Relaxed structures from a DFT study of the reaction Rh(EtCp)(chd)* → Rh(cyclo[C(CHCH3)CHCHCHCH])(chd)* + H* on Rh(211) precovered with 7.9 O per nm²

They can include metastable forms and reference structures, such as a clean host or a free molecule. Learned potentials proposed many of the starting structures, and made any amorphous part.

A slab (O14Rh120), relaxed in rev-vdW-DF2 with the first 60 atoms held:
134
Lattice="13.4753 0 0 -2.6951 13.2031 0 0 0 27.5" pbc="T T F"
Rh 6.738 0 6
Rh -0.27 1.32 6
Rh 6.199 2.641 6
Rh -0.808 3.961 6
Rh 5.66 5.281 6
Rh -1.347 6.601 6
Rh 5.121 7.922 6
Rh -1.887 9.242 6
Rh 4.582 10.562 6
Rh -2.426 11.883 6
Rh 2.156 0.44 6.778
Rh 8.624 1.76 6.778
Rh 1.617 3.081 6.778
Rh 8.085 4.401 6.778
Rh 1.078 5.721 6.778
Rh 7.546 7.042 6.778
Rh 0.539 8.362 6.778
Rh 7.007 9.682 6.778
Rh 0 11.002 6.778
Rh 6.468 12.323 6.778
Rh 11.05 0.88 7.556
Rh 4.043 2.2 7.556
Rh 10.511 3.521 7.556
Rh 3.504 4.841 7.556
Rh 9.972 6.161 7.556
Rh 2.965 7.482 7.556
Rh 9.433 8.802 7.556
Rh 2.426 10.122 7.556
Rh 8.894 11.443 7.556
Rh 1.887 12.763 7.556
Rh 0 0 8.334
Rh 6.468 1.32 8.334
Rh -0.539 2.641 8.334
Rh 5.929 3.961 8.334
Rh -1.078 5.281 8.334
Rh 5.39 6.601 8.334
Rh -1.617 7.922 8.334
Rh 4.851 9.242 8.334
Rh -2.156 10.562 8.334
Rh 4.312 11.883 8.334
Rh 8.894 0.44 9.112
Rh 1.887 1.76 9.112
Rh 8.355 3.081 9.112
Rh 1.347 4.401 9.112
Rh 7.816 5.721 9.112
Rh 0.808 7.042 9.112
Rh 7.277 8.362 9.112
Rh 0.27 9.682 9.112
Rh 6.738 11.002 9.112
Rh -0.269 12.323 9.112
Rh 4.312 0.88 9.89
Rh 10.78 2.2 9.89
Rh 3.773 3.521 9.89
Rh 10.241 4.841 9.89
Rh 3.234 6.161 9.89
Rh 9.702 7.482 9.89
Rh 2.695 8.802 9.89
Rh 9.163 10.122 9.89
Rh 2.156 11.443 9.89
Rh 8.624 12.763 9.89
Rh 13.197 1.336 10.63
Rh 6.206 2.637 10.619
Rh 12.109 6.609 10.649
Rh 5.112 7.914 10.627
Rh 11.037 11.899 10.646
Rh 4.027 13.191 10.645
Rh 12.638 3.972 10.697
Rh 5.643 5.279 10.662
Rh 11.581 9.269 10.667
Rh 4.578 10.544 10.671
Rh 2.15 0.433 11.389
Rh 8.606 1.73 11.432
Rh 1.606 3.092 11.377
Rh 8.071 4.387 11.428
Rh 1.013 5.741 11.443
Rh 7.534 7.019 11.413
Rh 0.537 8.366 11.386
Rh 6.995 9.681 11.44
Rh -0.031 10.999 11.431
Rh 6.457 12.303 11.395
Rh 11.029 0.857 12.164
Rh 4.033 2.187 12.165
Rh 10.508 3.49 12.161
Rh 3.49 4.851 12.169
Rh 9.958 6.157 12.162
Rh 2.945 7.49 12.183
Rh 9.417 8.787 12.164
Rh 2.431 10.106 12.222
Rh 8.883 11.447 12.178
Rh 1.895 12.741 12.155
Rh -0.004 0.089 12.997
Rh 6.417 1.311 12.985
Rh 5.918 3.94 13.009
Rh 11.8 7.987 12.994
Rh 4.849 9.188 13.03
Rh 4.252 11.85 13.001
Rh 12.894 2.701 13.106
Rh 5.375 6.532 13.07
Rh -2.155 10.695 13.063
Rh 12.334 5.301 13.155
Rh 1.935 1.82 13.73
Rh 8.216 2.98 13.731
Rh 1.35 4.427 13.694
Rh 0.256 9.74 13.738
Rh -0.221 12.348 13.738
Rh 8.825 0.374 13.793
Rh 7.768 5.626 13.759
Rh 7.298 8.282 13.788
Rh 0.781 7.033 13.861
Rh 6.754 10.925 13.862
Rh 3.746 3.527 14.401
Rh 4.322 0.978 14.456
O 0.172 1.45 14.493
Rh 10.778 2.1 14.501
Rh 3.229 6.055 14.486
O 5.449 7.933 14.49
O -0.59 8.251 14.636
Rh 9.305 9.891 14.617
O 5.294 12 14.64
Rh 10.194 4.581 14.674
Rh 9.843 7.256 14.655
Rh 2.713 8.824 14.672
Rh 2.165 11.486 14.668
Rh 8.884 12.66 14.672
O 10.537 11.395 14.815
O 11.476 6.014 14.869
O 10.13 0.498 15.368
O 9.245 3.057 15.39
O 8.449 8.367 15.402
O 0.83 12.696 15.44
O 8.698 5.732 15.465
O 2.02 7.192 15.482
O 7.931 11.069 15.481
O 3.273 10.328 15.621
